First-principles data

| Compound | Symmetry | System | Functional | Input bandgap (HSE06+SOC) [eV] |
|---|---|---|---|---|
| Cd₂SbAs | P2₁/c | temperature: 600, bands: hse06, carriers: holes, doping: 19 | r2SCAN's bands fitted to HSE06's (with spin-orbit coupling) | 0.37 |
| BaHgGeSe₄ | Ama2 | - | r2SCAN's bands fitted to HSE06's (with spin-orbit coupling) | 2.09 |
| RbGaSb4 | Pnma | temperature: 600, bands: hse06, carriers: electrons, doping: 19 | r2SCAN's bands fitted to HSE06's (with spin-orbit coupling) | 0.79 |
| NaAgIn₂Se₄ | P2/m | - | r2SCAN's bands fitted to HSE06's (with spin-orbit coupling) | 0.54 |
| Ag2AuGe2Si3P6 | I-42m | temperature: 900, bands: hse06, carriers: holes, doping: 19 | r2SCAN's bands fitted to HSE06's (with spin-orbit coupling) | 0.77 |
| Lu2Mo4O15 | P21/c | - | r2SCAN's bands fitted to HSE06's (with spin-orbit coupling) | 4.92 |
| NaAlSbAs₃ | Pnma | temperature: 600, bands: hse06, carriers: electrons, doping: 19 | r2SCAN's bands fitted to HSE06's (with spin-orbit coupling) | 0.57 |
| Te₈S | C2 | temperature: 600, bands: hse06, carriers: holes, doping: 19 | r2SCAN's bands fitted to HSE06's (with spin-orbit coupling) | 0.83 |